When AcAs (space group #225) is calculated with HSE06, of the electrons alone, at long wavelengths, the birefringence is 0.000 and the n is 3.557.
When Zr₃SiO₈ (space group #121) is calculated with r²SCAN, of the electrons alone, at long wavelengths, the birefringence is 0.069 and the n is 2.149.
We ran r²SCAN, of the electrons alone, at long wavelengths on SrTi₂O₅ (space group #5) and found that its birefringence is 0.134 and its n is 2.332.
We ran r²SCANh, of the electrons alone, at long wavelengths on ZnI₂Cl (space group #5) and found that its birefringence is 0.568 and its n is 1.932.
When Zn₂SiO₄ (space group #7) is calculated with r²SCAN, of the electrons alone, at long wavelengths, the birefringence is 0.016 and the n is 1.736. Experimentally, Zn2SiO4 (willemite, R-3) has a size of the birefringence of 0.03 (at 589 nm) and a refractive index of 1.691 (at 589 nm).
We ran HSE06, of the electrons alone, at long wavelengths on KAs₈O₁₂(AsF₆) (space group #47) and found that its birefringence is 0.243 and its n is 1.557.
We ran r²SCAN, of the electrons alone, at long wavelengths on Hf₂(CN₂)N₂ (space group #164) and found that its birefringence is 0.334 and its n is 2.438.
We ran r²SCAN, of the electrons alone, at long wavelengths on Na₃Li(CN₂)₂ (space group #148) and found that its birefringence is 0.017 and its n is 1.601.
When zinc-blende ZnS (space group F-43m) is calculated with HSE06, of the electrons alone, at long wavelengths, the birefringence is 0.000 and the n is 2.265. In the lab, ZnS (F-43m) shows a refractive index of 2.3 (cubic, at 1060 nm, 298 K). In the lab, ZnS (wurtzite, P63mc) shows a size of the birefringence of 0.004 (single crystal, at 1400 nm).
When Sc₂S₃ (space group #36) is calculated with HSEsol, of the electrons alone, at long wavelengths, the birefringence is 0.110 and the n is 2.572.
When La₈LuSc₅Al₂O₂₄ (space group #2) is calculated with r²SCAN, of the electrons alone, at long wavelengths, the birefringence is 0.041 and the n is 2.132.
We ran r²SCANh, of the electrons alone, at long wavelengths on SrTa₂O₆ (space group #162) and found that its birefringence is 0.277 and its n is 1.903.
We ran r²SCAN, of the electrons alone, at long wavelengths on LiLuF4 (space group P21/c) and found that its birefringence is 0.033 and its n is 1.524. In experiments on LiLuF4 (I41/a), the refractive index is 1.46 (single crystal, at 1000 nm, in the basal plane).
When Y2BeO4 (space group Pnma) is calculated with r²SCAN, of the electrons alone, at long wavelengths, the birefringence is 0.032 and the n is 1.875.
When BiMgAlS₄ (space group #126) is calculated with r²SCAN, of the electrons alone, at long wavelengths, the birefringence is 0.380 and the n is 2.647.
We ran r²SCAN, of the electrons alone, at long wavelengths on CuBe₂BS₄ (space group #31) and found that its birefringence is 0.032 and its n is 2.475.